Computed values

[r2SCAN meta-GGA] amorphous InGaZnO4, O atom (bonded to 1 In, 1 Ga and 2 Zn at 1.88 to 2.18 Å), defect-free, quenched sample 3 (remark: such values missed their lab check; a learned potential made the glass): oxygen-17 quadrupolar coupling C_Q = -3.24 MHz, quadrupole asymmetry parameter η = 0.75
[r2SCAN+rVV10//rev-vdW-DF2] the reaction SiHCl* → SiH* + Cl* on Mo/Si-terminated tetragonal MoSi2(110) (remark: the same calculation in rev-vdW-DF2 missed its lab check): activation energy (E_a) relative to the adsorbed reactant state = 0.14 eV
[r2SCAN+rVV10] a-SiO2 with a surface OH coverage of 4.1 per nm², reaction O-H* + AlMe2(OiPr) → O-AlMe2* + iPrOH (AlMe2(OiPr) = isopropoxodimethylaluminium) at a full inhibitor layer of (dimethylamino)trimethylsilane (bound by SiMe3(NMe2) + H* → SiC3H9* + C2H7N; 2.8 per nm²), simulation cell cross-section 1.45 nm² (remark: not checked against measurements; one patch of a glass that a learned potential made; the slab has a lower form): saddle-point energy relative to the isolated reactants = 0.06 eV, activation barrier from the adsorbed state = 0.73 eV, ΔE_r for forming the adsorbed products from the non-interacting reactants = -0.62 eV, overall reaction energy, separated reactants to separated products = -0.40 eV
[r2SCAN-D4/SMD//B3LYP-D4] aqueous cleavage of the Si-O bond of SiF3-OSi(CH3)3 (a cluster model of a silylated oxide or low-k film) by water, model with 3 extra explicit waters, reacting associatively in pure water (remark: this method missed its lab check; the change with temperature is unreliable; a lower path may exist): log10(k_Eyring/s⁻¹) per bond at 80 °C in pure water = 1.7, log10(k_Eyring/s⁻¹) per bond at 160 °C in pure water = 2.4
[HSE06 ΔSCF on r2SCAN geometries] amorphous In-Ga-Zn oxide (In:Ga:Zn = 1:1:2), Zn atom (neighbours O at 1.89, 1.90 and 2.06 Å; H at 1.71 Å; nearest metal Zn at 3.08 Å; 1.71 Å from the defect) at an O vacancy holding one H (charge +1; as H on metal; the missing O was bonded to 2 In and 2 Zn; nearest metals Zn at 1.8 Å, In at 2.1 Å, In at 2.3 Å, Zn at 2.5 Å and In at 3.1 Å) (remark: not checked against measurements; a learned potential made the glass; without the cell's charged background, about 0.2 eV higher per unit of positive charge): Zn 2p core-level binding energy shift relative to the Zn average in the defect-free film = 0.30 eV
[rev-vdW-DF2] SiH3Cl* → SiH3* + Cl* on the Si/Ti-terminated C54-TiSi2(131) surface (lattice parameters a < b < c) (remark: it probably has a faster way to split): TS Si···Cl distance (bond cleavage) = 3.07 Å, TS imaginary mode frequency with a frozen slab (absolute value) = 128 cm^-1, net QTAIM charge on the adsorbate in the transition state = -0.76 e, ZPE difference between transition state and initial state = -0.01 eV
[r2SCAN+rVV10] monoclinic HfO2(001) surface, aminated to give 3.8 bridging NH2 and 3.8 bridging OH per nm², onto which 1.9 HF per nm² have been adsorbed, 1.05 nm^2 surface supercell (remark: a rebuilt layer, which a real surface needn't reach; the starting surface has a lower form): highest occupied energy level of the slab with respect to vacuum = -5.23 eV, conduction band edge position of the slab vs. vacuum = -1.09 eV
[RPBE + transition-state theory with r2SCAN vibrations] NiSi2 [#225], silicon self-interstitial (Si(i)) (remark: the same calculation in r2SCAN missed its lab check on diffusion in compounds; its lowest form is Si on Ni's site plus Ni interstitial): base-10 logarithm of the defect diffusivity in cm²/s at 300 °C = -10.7
[r2SCAN+rVV10] β-Si3N4 (0001), clean surface, etch step CH3Cl(g) → CH3 (on 1 N) + Cl (on 1 Si) (CH3Cl breaking its C-Cl bond), 1.50 nm^2 surface supercell (remark: not checked against measurements; the surface is metastable, as it has a lower form): activation energy from the adsorbed state = 0.93 eV, ΔE_TS (relative to the separated reactants) = -0.24 eV, reverse reaction barrier = 2.47 eV
[HSE06 ΔSCF on r2SCAN geometries] diamond cubic Si [Fd-3m], Ge on Si's site next to Sb on Si's site, charge +1, atom: Si with 3 Si at 2.34 to 2.35 Å and 1 Sb at 2.55 Å, 2.6 Å from the defect (remark: such values missed their lab check; one k-point can split like atoms by about 0.3 eV; the frozen core may make Si's shifts 10 to 20% too large): binding-energy shift of the Si 2p photoemission peak from its position in the defect-free material = 0.60 eV
[scalar-relativistic PBE0] neutral K atom interacting with a neutral Cd atom in vacuum, lowest-energy electronic solution found, vs. two non-interacting atoms (remark: not checked against measurements): interatomic potential at 3.25 Å = 0.011 eV, interatomic potential at 3.5 Å = -0.073 eV
[r2SCAN on HSE06 geometries] anatase TiO2 [I41/amd], Fe on Ti's site, charge +1, spin 3/2, about D2d symmetry, nucleus: Ti with 6 O at 1.88 to 2.01 Å, 3.04 Å from the atom with the most spin, mean of 4 alike (remark: a lower, rearranged state exists): spin-up minus spin-down electron count in the atom's Voronoi cell = 0.004 electrons
[a collision-limit estimate on ωB97M-V//PBE0-D3(BJ)] gas-phase reaction PH2(iBu) → PH2 + iBu (remark: not checked against measurements): log10 of an upper bound on the high-pressure rate constant in s⁻¹ at 200 °C = -13.6, log10 of an upper bound on the high-pressure rate constant in s⁻¹ at 300 °C = -7.9, log10 of an upper bound on the high-pressure rate constant in s⁻¹ at 400 °C = -3.9
[optB88-vdW//rev-vdW-DF2] dissociation of adsorbed Ta(CH3)3Cl into adsorbed Ta(CH3)2Cl and CH3 on the Al-terminated Al3Ta(110) surface (remark: the same calculation in rev-vdW-DF2 missed its lab check): activation energy (E_a) relative to the adsorbed reactant state = 0.57 eV
[HSE06 (partly with r2SCAN force constants) + T-matrix and Boltzmann transport] corundum (Al2O3), iron interstitial defect (Fe(i)), charge state +2, free-carrier scattering neglected, defect concentration 1 × 10²⁰ cm⁻³, directionally averaged (remark: the same calculation in r2SCAN missed its lab check on dopants that give free carriers; the defect's scattering is probably a little low): phonon thermal conductivity at room temperature including only the defect's force-constant perturbation and not its mass = 31.1 W/(m K)
[binary-encounter-Bethe (BEB) theory on Hartree-Fock orbitals with an ωB97M-V threshold] gaseous SnH(OH)3, name: hydridotrihydroxotin (remark: not checked against measurements): maximum total electron ionization cross section σ_max = 8.67 Å², energy of the electron-impact ionisation cross-section maximum = 88 eV